Task: estimate the r²SCAN result for cubic holmium digermanate(110) (remark: may be polar).
Answer: surface energy 1.7 J/m2

Task: estimate the r2SCAN+rVV10 result for NaZn5S5I [Pca21].
Answer: formation energy -1.0 eV/atom